Formula  Space group  Case  Functional  Remark  Result
K₂NaIBr₂  Immm  -  vdW-DF  -  speed of sound (longitudinal, polycrystalline) 3.155 km/s; speed of sound (shear waves, polycrystal) 1.751 km/s; elastic-constant Debye temperature TD 174.3 K
Rb3AuI2  Immm  -  PET-OMAD-S (machine-learned potential)  -  bulk modulus K 11 GPa
B₂AsSb  R3m  (0001) plane strained biaxially by +2.4%  WC  -  energy relative to the unstrained structure 16.36 meV atom⁻¹; direction-averaged in-plane stress σip (positive for tension) 6.459 GPa
Hg2SnGeAs4  I-4  -  PET-OMat-S (machine-learned potential)  -  bulk modulus K 52 GPa
ilmenite-type MgGeO3  R-3  -1.5% biaxial strain in the (10-10) plane  DFT (PBEsol)  -  energy relative to the unstrained structure 4.710 meV atom⁻¹; direction-averaged in-plane stress σip (positive for tension) -5.226 GPa
ordered Mg₀.₂Zn₀.₈Se₀.₂Te₀.₈  Imm2  -  PET-OMat-S (machine-learned potential)  -  atomic volume 29.2 Å³ per atom
Nb₃W  Pm-3n  -  HSE06 hybrid DFT  -  calculated electronic band gap 0.00 eV
LiCuGa₂Se₂S₂  C2  -  HSE06 hybrid DFT  -  atomic volume 21.0 Å³ per atom
SnZrCl₆  R-3  -  WC  -  calculated electronic band gap 2.14 eV
LaEr₂Al  P4/mmm  -  r2SCAN meta-GGA  -  total magnetic moment per atom 1.40 μB/atom
Zn₆SSe₅  P3m1  -  r²SCAN+D3(BJ)  -  calculated electronic band gap 2.00 eV
ordered In₀.₅Al₀.₅Sb₀.₂₅As₀.₇₅  P-4m2  -1.5% uniaxial strain parallel to [001]  MACE-MPA-0 (machine-learned potential)  -  lowest optical phonon frequency at Γ (imaginary shown as negative) 44.00 cm-1
Au₂AgCd  P4/mmm  -  DFT (PBEsol)  -  DOS near EF (about ±0.4 eV) 0.287 states/eV per atom; highest Gamma-point phonon wavenumber of the calculated cell 156.8 cm-1
MgPd₅As  P4/mmm  -  DFT (PBEsol)  -  formation energy per atom -0.52 eV atom⁻¹
Sr₂Ca₂Sb₂S  I4/mmm  -  DFT-LDA  -  calculated direct gap Eg,dir 0.906 eV
Mg₂ZnN₂  I4/mmm  -  PET-OMAD-S (machine-learned potential)  -  average κL at 300 K 13.35 W/mK; phonon thermal conductivity κph in the plane normal to c at 300 K 13.04 W/mK; lattice thermal conductivity κL along c at 300 K 13.98 W/mK; orientation-averaged phonon thermal conductivity at 300 K for isotopically pure material 14.12 W/mK
W3Hg  Pm-3n  on the lattice of Ta3Hg  rMS-RPBEl  -  DOS near EF (about ±0.2 eV) 0.401 states/eV per atom
Y₂AlSi₂  Immm  under biaxial strain of +1% in the (001) plane, other dimensions fixed  HISS  -  DOS near EF (about ±0.2 eV) 0.358 states/eV per atom; energy relative to the unstrained structure 2.785 meV atom⁻¹; direction-averaged in-plane stress σip (positive for tension) 2.095 GPa
Mg₃Cd₃Se₅Te  P3m1  -1.6% uniaxial strain parallel to [0001]  MACE-MPA-0 (machine-learned potential)  without LO-TO splitting  ω_max(Γ) 287 cm-1
AlRh6Si4  P-6m2  -  PET-MAD-S 1.6 (machine-learned potential)  -  elastic modulus C44 91.82 GPa; ν_VRH 0.355; speed of sound (longitudinal, polycrystalline) 5.928 km/s; speed of sound (shear waves, polycrystal) 2.809 km/s; elastic-constant Debye temperature TD 391.9 K
PdSnTe  F-43m  -  HISS+SOC  -  atomic volume 24.5 Å³ per atom
Pt2RhAl  P4/mmm  -  HISS  -  DOS near EF (about ±0.2 eV) 0.377 states/eV per atom; ⟨vF⟩ 7.164 10⁵ m/s
KRbTlI3  C2/c  -  DD-RSH-CAM  -  calculated electronic band gap 5.16 eV
AgInSeS  I2₁2₁2₁  -  HSE06 hybrid DFT  -  formation energy per atom -0.55 eV atom⁻¹
GaAl₅P₆  P-4m2  P = 1 GPa  DFT-LDA  -  calculated electronic band gap 1.40 eV
Ca6Se3O2  C2/m  -0.5% biaxial strain in the (001) plane  r2SCAN meta-GGA  -  lowest optical phonon frequency at Γ (imaginary shown as negative) 76.07 cm-1
Be₂Zn₃S₄Te  R3m  -  DFT (PBEsol)  -  atomic volume 18.7 Å³ per atom
ordered Mg₀.₂₅Zn₁.₇₅Si  P-43m  -  BEEF-vdW  -  bulk modulus K 65 GPa
Cu₂GeSSe₂  Cmc2₁  under biaxial strain of +2.4% in the (010) plane, other dimensions fixed  r2SCAN meta-GGA  -  energy relative to the unstrained structure 11.52 meV atom⁻¹; direction-averaged in-plane stress σip (positive for tension) 3.563 GPa
InSnSb  P6₃mc  -  DFT (PBEsol)  -  atomic volume 28.9 Å³ per atom
Ga₆N₅P  P31m  in the unit cell of Al₆N₅P  r²SCAN+rVV10  -  calculated direct gap Eg,dir 2.243 eV
Hf₄Si₂CN  P-3m1  -  r2SCAN meta-GGA  -  DOS near EF (about ±0.2 eV) 0.330 states/eV per atom